PBE+D4 predicts that a two-dimensional crystal of ordered GaTe0.5S0.5 (remark: doubtful: it includes the strain energy of another functional's geometry) has an E_form of -0.38 eV/atom.
PET-OMAD-S (machine-learned potential) gives Lu1 N3 Sc2 in P-3m1 a G_H of 161.1 GPa, a polycrystalline Young's modulus (Hill) of 378.2 GPa, an elastic constant C11 of 414.1 GPa, an elastic constant C12 of 83.89 GPa, an elastic constant C13 of 84.35 GPa and an elastic constant C33 of 405.6 GPa.
PET-OMAD-S (machine-learned potential) gives the (110) surface plane of Al1 Cu1 Ti2 in Pmmm (d_slab = 9.3 Å) a γ_surf of 1.79 J/m^2.
WC predicts that Mo1 Si1 in P213 has a mean density of states in a window of roughly ±0.4 eV centred on E_F of 0.653 states/eV per atom.
PBEsol predicts that the (001) surface plane of ε-FeSi-type NiSi (d_slab = 4.5 Å) has a workfunction of 4.91 eV. When NiSi (Pnma) is measured, the work function is 4.82 eV.
revPBE predicts that a P-for-Se substitution (P_{Se}) in Mo1 S1 Se1 in P-6m2 (+2% biaxial strain in the (0001) plane, 1/8 doping) (remark: doubtful: it includes the strain energy of another functional's geometry) has an energy of substitution of 1.24 eV.
LDA gives a neutral Sn-on-Ti antisite in TiSnSe2Te2 in Pm (24-atom cell) a mean density of states in a window of roughly ±0.4 eV centred on E_F of 0.452 states/eV per atom.
r2SCAN predicts that a neutral vacancy on the N sublattice (V_{N}) (site 4 of 6) in Al2 Ga3 In1 N6 in P3m1 (simulation box of 36 atoms) has a calculated widest band gap in the vicinity of the Fermi level of 1.218 eV and a calculated energy separation between the highest filled and lowest empty states of 0.000 eV.
PBEsol predicts that Ag has a lattice parameter a of 4.051 Å, a ρ_calc of 10.78 g/cm^3, a nearest-neighbor distance averaged over all atoms of 2.864 Å and a separation of the closest pair of atoms of 2.864 Å. As measured, it has a = 4.09 Å (fcc, in calcined multiphase oxide composite powder, XRD Rietveld refinement) and a density of 10.5 g/cm³ (cubic close-packed).
PBEsol predicts that a N-for-O substitution (N_{O}) (site 1 of 3) in O5 Ta2 in Pbam (sublattice concentration 1/20) has a net magnetic moment of the simulation cell (spin only) of 1.005 μ_B and a highest spin magnetic moment among all atomic sites of 0.500 μ_B.
HSE06@PBE gives a two-dimensional crystal of molybdomenite (PbSeO3) (3 monolayers) an ionization potential of 6.71 eV.
LDA gives the (100) surface plane of Ba1 Fe2 S4 in I4/m (d_slab = 7.3 Å) (remark: doubtful) a mean density of states in a window of roughly ±0.2 eV centred on E_F of 0.941 states/eV per atom.
LAK predicts that Ge has a calculated band gap E_g of 0.32 eV.
LDA gives Ga substituting for Pb in PbSi5 in P3m1 (1 in 4) (remark: doubtful: it includes the strain energy of another functional's geometry) an energy of substitution of -1.17 eV.
HSE06@PBE predicts that Li2HfF6 in P-31m has a calculated band gap E_g of 10.02 eV.
PBE+D3(BJ) gives Pd1 S4 Se2 Ta2 in Cm an average interlayer spacing of 5.862 Å.
PBEsol predicts that a neutral vacancy on the Si sublattice (V_{Si}) (site 2 of 4) in Pd2 Si4 Ti1 Zr1 in Pm (simulation box of 32 atoms) has a mean density of states in a window of roughly ±0.4 eV centred on E_F of 0.511 states/eV per atom.
PBE gives AlBAsSb in R3m a mean atomic volume of 21.6 Å^3/atom.
r2SCAN+D3(BJ) gives neutral In on the Zn site (In_{Zn}) in In1 O4 Sc1 Zn1 in R3m (49-atom supercell, elemental reference states) a ΔE_f of 0.79 eV.
r2SCAN predicts that the (11-20) surface of Mg2ZnO3 in P-3m1 (9.0 Å film) has a γ_surf of 2.18 J/m^2.
PBE predicts that neutral Ge on the Ni site (Ge_{Ni}) (next to 8 Ni and 4 Si) in ordered Ni3Ge0.5Si0.5 in P4/mmm (32-atom supercell, elemental reference states) has a ΔE_f of 0.90 eV.
PBE+D3(BJ) predicts that Bi1 Cl4 Na1 in C2/m has an average interlayer spacing of 5.762 Å.
PBE predicts that Ge6 S5 Se1 Sn3 Te3 in P31m (remark: doubtful) has a directionally averaged hole effective mass (harmonic mean) of 0.342 m₀.
LDA gives In substituting for Ge in a sheet of GeSe2 (1 in 12) (remark: doubtful) a net magnetic moment of the simulation cell (spin only) of 0.026 μ_B and a highest spin magnetic moment among all atomic sites of 0.002 μ_B.